First-principles data

1. AuMgCu2 in P4/mmm: r²SCAN DOS near EF (about ±0.2 eV) 0.296 states/eV per atom, ⟨vF⟩ 10.30 10⁵ m/s, polarization-averaged intraband plasma energy 8.640 eV, intraband plasma energy for polarisation parallel to the basal plane 8.501 eV, bare c-axis plasma frequency ωp,c 8.910 eV, ⟨ρλ⟩ (orientational average) 7.805 10⁻¹⁶ Ω m²
2. Ti2Si in I4/mcm: LDA DOS near EF (about ±0.2 eV) 0.518 states/eV per atom, relative energy E_rel (reference: P-62m structure) 4.19 meV atom⁻¹
3. Al3Ba in Pmmm: LDA+SOC DOS near EF (about ±0.2 eV) 0.347 states/eV per atom
4. TiWMo2Si4 in Pmm2: rVV10 DOS near EF (about ±0.2 eV) 0.484 states/eV per atom
5. Al4PdNiRu4 in Amm2: r²SCAN DOS near EF (about ±0.2 eV) 1.009 states/eV per atom
6. SnTi3 in Pm-3m, +1.6% biaxial strain in the (001) plane, other dimensions held: HSE DOS near EF (about ±0.2 eV) 0.801 states/eV per atom, ⟨vF⟩ 2.481 10⁵ m/s, ΔE vs. the undeformed cell 7.210 meV atom⁻¹, average in-plane normal stress (+ tensile, − compressive) 3.914 GPa
7. ZrRh2Cu in P4/mmm: r²SCAN DOS near EF (about ±0.2 eV) 0.803 states/eV per atom, ⟨vF⟩ 3.177 10⁵ m/s, polarization-averaged intraband plasma energy 4.391 eV, intraband plasma energy for polarisation parallel to the basal plane 4.637 eV, bare c-axis plasma frequency ωp,c 3.853 eV, ⟨ρλ⟩ (orientational average) 11.69 10⁻¹⁶ Ω m²
8. hafnium indium carbide MAX phase in P6_3/mmc, at 12 GPa: TPSS DOS near EF (about ±0.2 eV) 0.244 states/eV per atom